bare Si(100), with buckled dimers (p(2×2)) versus amorphous Si3N4 with 4.3 NH2 and 4.3 NH per nm², initial uptake of PH3 with no inhibitor, precursor at 10 Pa by transition-state theory on HSE06-D3(BJ)//r2SCAN+rVV10 (no better than guessing on published processes) (remark: r2SCAN+rVV10 missed its lab check on sticking probabilities; first steps on ideal surfaces, not a film's selectivity; one patch of a glass that a learned potential made; the limits are for a further step that takes 1 s or no time; the slab has a lower form; this approach missed its lab check on selectivity; uptake on Si3N4 may be too low; uptake on bare Si may be too low) => lower limit of log10 of the uptake rate on bare Si over that on Si3N4 (400 °C) 8.7, lower limit of log10 of the uptake rate on bare Si over that on Si3N4 (500 °C) 6.5, lower limit of log10 of the uptake rate on bare Si over that on Si3N4 (600 °C) 4.4, upper limit of log10 of the uptake rate on bare Si over that on Si3N4 (400 °C) 16.0, upper limit of log10 of the uptake rate on bare Si over that on Si3N4 (500 °C) 16.1, upper limit of log10 of the uptake rate on bare Si over that on Si3N4 (600 °C) 15.4
Al at the bcc Mo Σ5(001) twist boundary, dopant on Mo site, 1.01 dopant atoms/nm² by PBEsol + Landauer transport (remark: the same calculation in r2SCAN missed its lab check on pure metals' clean boundaries; may not be converged) => specific resistance added to the clean boundary's 0.020 fΩ m², specific resistance 1.09 fΩ m², mean electron reflection probability 58.1 %, Landauer conductance per area 0.5328 ×10¹⁵ S/m²
In-doped layered hexagonal AlN (8.33% of cation sites, layers held flat), lattice-matched in plane to wurtzite (0001), biaxially strained by -2%, one SQS supercell (Al44In4N48) by DFT-r2SCAN (remark: not checked against measurements) => energy relative to the wurtzite film 640.0 meV per formula unit
gaseous TiMe⁺, triplet, cation of: methyltitanium by ωB97X-D3(BJ) => Ti-C distance 2.059 Å
(100) silicon with a 2×1 dimer reconstruction and every dimer atom singly H-terminated, etch step (*O)(*Si)(*SiH)SiH + H2O2(g) → (*Si)(*SiH)SiH(OH) + *OOH (H2O2 breaking the Si-O back bond; O inserted in one of its back bonds), lateral cell size: 1.18 nm² by r2SCAN+rVV10 => zero-point correction to the reaction energy (from the separated reactants to the product) 0.03 eV
AlN(0001) surface with 3/4 of the topmost Al atoms terminated by NH2 and the remaining 1/4 by NH3, intact adsorbed ZrCl4, surface coverage 1.00 nm⁻² by r2SCAN on r2SCAN+rVV10 geometries (remark: the slab has an unscreened polarization field) => shift of the vacuum level by the adsorbate (relative to the adsorbate-free surface) 2.81 eV
α-quartz SiO2 (P3221), F on O's site next to Ge on Si's site, charge 0, spin 1/2, about C1 symmetry by DD-PBE0 on HSE06 geometries => net spin on all the F atoms 0.00 electrons, net spin on all the Ge atoms 0.56 electrons, net spin on all the O atoms 0.43 electrons, net spin on all the Si atoms 0.01 electrons
surface reaction CH3N(CH2)CHCHN(CH2)CH3* → CH3N(CH2)CHCHN(CH2)CH2* + H* on the Ni-terminated δ-Ni2Si(100) surface (axes b < a < c) by harmonic transition-state theory on r2SCAN+rVV10//rev-vdW-DF2 (remark: the same calculation in rev-vdW-DF2 missed its lab check on barriers) => log10 of the forward rate constant in s⁻¹ (200 °C) 2.0, log10 of the forward rate constant in s⁻¹ (300 °C) 3.9, log10 of the forward rate constant in s⁻¹ (400 °C) 5.3, log10 of the backward rate constant in s⁻¹ (300 °C, per site at unit coverages) 7.9
Ru(0001) slab with an ordered (2×2) overlayer of O adatoms in threefold hcp positions (¼ monolayer), C atom (bonded to 3 H and C; one of 4 alike) of intact adsorbed SiH3(NiPr2), surface coverage 0.99 nm⁻² by r2SCAN ΔSCF on r2SCAN+rVV10 geometries (remark: not checked against measurements; at best metastable, as a reacted form is lower; the hole is probably overscreened in this small cell) => core-level C 1s binding-energy shift (relative to C bonded to 3 H and C in gaseous SiH3(NiPr2), after adding the adsorbate-free surface's work function) -0.77 eV, final-state (screening) part of the C 1s shift (relative to C bonded to 3 H and C in gaseous SiH3(NiPr2), after adding the adsorbate-free surface's work function) -1.58 eV
process e⁻ + Ti(OH) → Ti⁻ + OH (DEA, gas phase) by r2SCAN-D4//ωB97X-D3(BJ) (remark: not checked against measurements; a ground state's spin is unsure) => thermochemical threshold energy at 0 K 4.31 eV
hexagonal CdS, substitutional nitrogen on the sulfur site by DFT-HSE06 (remark: not checked against measurements) => emission width at 300 K (electron capture at charge 0) 0.42 eV
hydroxylated (0001) surface of α-Al2O3 with a bridging OH density of 15.3 nm⁻², reaction O-MoCl4* + H2O → O-MoCl3(OH)* + HCl (co-reactant's ligand exchange; following O-H* + MoCl5 → O-MoCl4* + HCl; the grafted Mo is bonded to one O of the surface), 1.37 nm² simulation cell by transition-state theory on HSE06-D3(BJ)//r2SCAN+rVV10 (remark: r2SCAN+rVV10 missed its lab check on barriers; the products lie above the transition state) => log10 of the rate of crossing the barrier in s⁻¹ (from the gas at 1 Torr, per free site, 100 °C) -1.2, log10 of the rate of crossing the barrier in s⁻¹ (from the gas at 1 Torr, per free site, 200 °C) -0.5, log10 of the rate of crossing the barrier in s⁻¹ (from the gas at 1 Torr, per free site, 300 °C) -0.1, log10 of the rate of crossing the barrier in s⁻¹ (from the gas at 1 Torr, per free site, 400 °C) 0.2, log10 of the rate constant of crossing the barrier in s⁻¹ (from the adsorbed state, 100 °C) 0.7, log10 of the rate constant of crossing the barrier in s⁻¹ (from the adsorbed state, 200 °C) 3.1
HfO2 film on the Ga-terminated GaAs(001) substrate, Hf atom (bonded to 7 O at 2.02 to 2.47 Å; 6.1 Å into the amorphous HfO2 from the interface) in a stack by PBEsol ΔSCF on HSE06 geometries (remark: atoms' shifts narrowly missed their lab check; one small model of the interface; the frozen core made Hf's shifts 21% too large in test molecules) => core-level Hf 4f binding-energy shift (relative to the mean line inside the amorphous HfO2) 0.25 eV, initial-state part of the Hf 4f shift (relative to the mean line inside the amorphous HfO2) 0.29 eV, final-state (screening) part of the Hf 4f shift (relative to the mean line inside the amorphous HfO2) -0.04 eV
triclinic Ge4SSe3 (P-1, triclinic), arsenic interstitial defect, atomically ordered alloy by r2SCAN+rVV10 with HSE06 band edges (remark: a lower state may be missing; a charge may not be stable; a further charge may be stable) => highest stable charge 3 e
cubic SrTiO3 (Pm-3m), Cu on Sr's site by DFT-HSE06 (remark: this method missed its lab check on levels) => zero phonon line (electron capture at charge +1) 2.31 eV, relaxation energy (electron capture at charge +1) 1.24 eV, mean phonon energy (electron capture at charge +1) 75 meV, lower bound on the Huang Rhys factor (electron capture at charge +1) 16.4, classical barrier to nonradiative capture (electron capture at charge +1) 0.23 eV, emission peak if radiative (electron capture at charge +1) 1.08 eV
gaseous ReF4⁺, triplet, cation of: rhenium tetrafluoride by r2SCAN-D4//ωB97X-D3(BJ) (remark: the singlet is spin-contaminated, so the true gap is probably about twice this) => electronic energy of the singlet relative to the triplet 0.37 eV
H loss from adsorbed CH2CH to give C2H2* and H* on β-Mo2N(001) with Mo/N termination by r2SCAN+rVV10//rev-vdW-DF2 (remark: the same calculation in rev-vdW-DF2 missed its lab check) => activation barrier from the adsorbed reactant 0.38 eV
TiSi (Pnma), free-standing 0.54 nm thick (010) film, 3 atomic layers, 300 K, current along [100] by RPBE on rescaled r2SCAN geometries (remark: not checked against measurements) => ballistic conductance per width 1.48 G₀/nm, ballistic conductance per cross-sectional area 0.209 ×10¹⁵ S/m², ratio to the bulk's ballistic conductance per area 0.858, ratio to the bulk's conductivity (at the same constant relaxation time) 0.573
amorphous In-Ga-Zn-O (In:Ga:Zn = 2:1:2), Zn atom (bonded to 5 O; to 4 O without the defect; 2.51 Å from the defect) at interstitial H (charge +1; as a hydroxyl; nearest metals Zn at 2.5 Å, Zn at 2.5 Å, Zn at 2.5 Å, In at 2.6 Å and In at 2.7 Å) by DFT-r2SCAN (remark: not checked against measurements; a learned potential made the glass; the structure isn't a minimum in HSE06; without the cell's charged background, about 0.2 eV higher per unit of positive charge; with the core hole its sign may differ) => initial-state Zn 1s binding-energy shift (relative to its element's mean in the defect-free film) 0.12 eV, initial-state Zn 1s binding-energy shift (relative to the same atom without the defect) -0.01 eV
α-GaN, substitutional antimony on the nitrogen site, charge +1, spin 1/2, about C1 symmetry, nucleus: Ga with 4 N at 1.92 to 1.96 Å, 5.01 Å from the atom with the most spin by DFT-HSE06 (remark: the isotropic part lacks core polarization) => isotropic ⁶⁹Ga hyperfine coupling a 11.7 MHz, axial ⁶⁹Ga hyperfine coupling b (A∥ = a + 2b) 4.10 MHz
a-Si3N4 with 4.3 NH2/nm² and 4.3 NH/nm², reaction N-H* + AlH3(NMe3) → N-AlH2(NMe3)* + H2 (AlH3(NMe3) = trihydrido(trimethylamine)aluminium), 1.16 nm² supercell, gas pressure 10 Pa by transition-state theory on optB88-vdW//r2SCAN+rVV10 (remark: r2SCAN+rVV10 missed its lab check on sticking probabilities; its edge-sharing tetrahedra may be unusually reactive; one patch of a glass that a learned potential made; the slab has a lower form; with estimated vibrations) => log10 of the rate constant of the reaction from the adsorbed state in s⁻¹ (250 °C) 1.6
monoclinic GaInO4Zn (P2/m, monoclinic), vacancy-aluminum pair (Va_{Ga}–Al_{Ga}), row-ordered Ga/Zn, charge state -2, S = 1/2, approximate Cs symmetry by DFT-HSE06 => net spin on all the Al atoms -0.01 electrons, net spin on all the Ga atoms 0.00 electrons, net spin on all the In atoms 0.00 electrons, net spin on all the O atoms 1.01 electrons, net spin on all the Zn atoms 0.00 electrons
delta-Al3Ni2 (P-3m1, trigonal) by r2SCAN with spin–orbit coupling (remark: not checked against measurements) => product ρλ of resistivity and mean free path (constant mean free path, along a) 12.3 ×10⁻¹⁶ Ω m², product ρλ of resistivity and mean free path (constant mean free path, along c) 20.8 ×10⁻¹⁶ Ω m², product ρλ of resistivity and mean free path (constant mean free path, averaged over directions) 14.3 ×10⁻¹⁶ Ω m²
AlMe3 adsorbed on hydroxylated monoclinic HfO2(-111), with 2.3 terminal OH and 2.3 bridging OH per nm², coverage 0.76 × 10¹⁴ cm⁻², molecular state by RPBE-D3//r2SCAN+rVV10 (remark: not checked against measurements; counts from the monomer, though the vapour can be largely dimers) => adsorption energy (negative if bound) -1.48 eV